- sapphire (Al2O3), gold interstitial: DFT-r2SCAN d_min(Au–Al), q = -1 2.23 Å